DFT results

## bare Ru(0001), Mo atom (in Cl4Mo; bonded to 4 Cl, and to Ru of the surface) of the adsorbed product of the step MoCl5 → MoCl4* + Cl*, coverage 0.99 per nm²
RPBE ΔSCF on r2SCAN+rVV10 geometries results
remark: not checked against measurements; the product may have lower forms; about the mean of a spin-split line; less sure for a transition metal in a compound
Mo 3d5/2 chemical shift ΔE_B referenced to Mo with 6 C neighbours in hexacarbonylmolybdenum vapour after adding the work function of the surface without the adsorbate: -1.73 eV

## fluorinated bixbyite Y2O3(111), with 3.1 F per nm², reaction Y(hfac)2* + F* + Hhfac(g) → Y(hfac)3* + HF(g) at a top Y atom (originally bonded to 3 O and 3 F), 1.94 nm² cell
r2SCAN+rVV10 results
remark: not checked against measurements; a state may be metastable
reaction energy of the ligand's uptake: 0.73 eV

## β-Si3N4 (P63/m), Zn on Si's site, in its lowest form at each charge
r²SCAN results
remark: not checked against measurements
Ω_rel at q = 0: 8.4 Å3

## clean TiN(100), reaction EtSH → SH* + C2H5* (EtSH = ethanethiol), 1.16 nm² supercell
RPBE//r2SCAN+rVV10 results
remark: not checked against measurements
energy change of reaction from isolated reactants to adsorbed products: -0.23 eV

## dried a-SiO₂ with strained, exposed Si sites and 1.4 free OH/nm², reaction BCl3 → BCl2* + Cl* (opening one of the surface's Si-O bonds), 1.45 nm² surface unit cell, gas-phase pressure of 10 Pa
transition-state theory on optB88-vdW//r2SCAN+rVV10 results
remark: r2SCAN+rVV10 missed its lab check on sticking probabilities; one patch of a glass that a learned potential made; the product can fall back, so it assumes a further step that takes 1 s; the slab has a lower form
lg(r_net / s⁻¹) per site, competing pathways excluded, T = 150 °C: 3.8
lg(r_net / s⁻¹) per site, competing pathways excluded, T = 250 °C: 3.2
lg(r_net / s⁻¹) per site, competing pathways excluded, T = 350 °C: 1.5
lg(r_net / s⁻¹) per site, competing pathways excluded, T = 450 °C: -0.4

## single gas-phase pair of neutral Be and Kr atoms, lowest electronic state found, relative to the separated-atom limit
scalar-relativistic Hartree-Fock results
remark: not checked against measurements
potential energy of interaction with the atoms 1.4 Å apart: 9.945 eV
potential energy of interaction with the atoms 1.5 Å apart: 7.169 eV
potential energy of interaction with the atoms 1.6 Å apart: 5.317 eV
potential energy of interaction with the atoms 1.8 Å apart: 3.212 eV
potential energy of interaction with the atoms 2 Å apart: 2.151 eV
potential energy of interaction with the atoms 2.2 Å apart: 1.511 eV

## amorphous oxide of In and Zn in the atomic ratio 1:3, Zn atom (bonded to 4 O; 2.47 Å from the defect) at interstitial H (charge -1; as a hydroxyl; nearest metals In at 2.4 Å, Zn at 2.5 Å, Zn at 2.6 Å, Zn at 2.8 Å and Zn at 2.9 Å)
LAK on r2SCAN geometries results
remark: such values missed their lab check; a learned potential made the glass; it may ionize in a larger cell; metals trap two of the electrons, and in HSE06 such forms are almost never as stable as charge +1; includes a lasting rearrangement of the glass
⁶⁷Zn quadrupole coupling constant (C_Q): -21.4 MHz

## 1T-HfS2 (P-3m1), interstitial As, in the growth that favours it most, with chemical potentials relative to the elements of 0 eV for As
r2SCAN+rVV10 with HSE06 band edges results
remark: a lower state may be missing; not checked against measurements
E_form at the VBM (q = +1): 1.47 eV
E_form at the VBM (q = -1): 4.59 eV

## gas-phase dissociative electron attachment e⁻ + Te(vinyl)Cl → TeCl + C2H3⁻
B2GP-PLYP-D3(BJ)//ωB97X-D3(BJ) results
remark: not checked against measurements
thermochemical threshold at 0 K: 2.01 eV

## the gas-phase dissociative electron attachment e⁻ + B(NH2)2 → B(NH2) + NH2⁻
r2SCAN-D4//ωB97X-D3(BJ) results
remark: not checked against measurements
thermochemical threshold at 0 K: 3.63 eV

## dissociation of adsorbed CCHCHCHCCHCH₂CO into adsorbed CCHCHCHCCCH₂CO and H on Rh(211)
harmonic transition-state theory on r2SCAN+rVV10//rev-vdW-DF2 results
remark: the same calculation in rev-vdW-DF2 missed its lab check on barriers; the slab's lower magnetic state isn't used
lg(k_fwd/s⁻¹) at 200 °C: 9.1
lg(k_fwd/s⁻¹) at 300 °C: 9.9
lg(k_fwd/s⁻¹) at 400 °C: 10.4
common logarithm of the rate constant of the back reaction in s⁻¹ per site, at 300 °C and unit coverages: 6.3

## I atom transfer from adsorbed SiBrI to the Si-terminated Mo₃Si(110) surface, leaving SiBr*
r2SCAN+rVV10//rev-vdW-DF2 results
remark: the same calculation in rev-vdW-DF2 missed its lab check
E_a from the adsorbed reactant: 0.18 eV

## fluorinated m-ZrO₂(1̄11) slab with 18.0 F atoms per nm² of surface, surface F atom (bonded to 3 Zr; 1.5 Å below the surface's top heavy atom; one of 3 alike)
r2SCAN ΔSCF on r2SCAN+rVV10 geometries results
remark: its lab check passed, but had no case like this; the surface is metastable, as it has a lower form
F 1s XPS binding energy on the vacuum scale with single-line experimental calibration: 693.49 eV

## diamond cubic Si (Fd3̄m), substitutional gold dopant (Au_Si), charge +1, spin 1, about Cs symmetry, nucleus: Si with 4 Si at 2.34 to 2.37 Å, 3.92 Å from the atom with the most spin
r2SCAN on HSE06 geometries results
remark: the ground state is unsure; the isotropic part lacks core polarization
isotropic HFCC of ²⁹Si: -7.01 MHz
anisotropic part b of the silicon-29 hyperfine interaction (where A∥ = a + 2b): -1.96 MHz

## reaction Ir(EtCp)(chd)(g) + 3/2 HCHO(g) → Ir(s) + C6H6(g) + 7/2 C2H4(g) + 3/2 CO(g), chd: 1,3-cyclohexadiene
optB88-vdW//rev-vdW-DF2 results
remark: this method missed its lab check, putting depositions too far uphill
electronic energy change of the reaction, ΔE: 0.74 eV
ΔG_rxn (200 °C, each gas at 1 bar): -2.26 eV
ΔG_rxn (300 °C, each gas at 1 bar): -2.83 eV
ΔG_rxn (400 °C, each gas at 1 bar): -3.40 eV

## hexagonal Pd₂Si (P6̄2m), Si-rich by 0.2 at.%
PBEsol + transition-state theory with r2SCAN vibrations results
remark: the same calculation in r2SCAN missed its lab check on diffusion in compounds; the crystal distorts easily, so it may depend on the cell; a lower path may exist
Arrhenius activation energy of the c-axis mass-transport diffusion coefficient of complete formula units (not a tracer coefficient) at 300 °C: 1.63 eV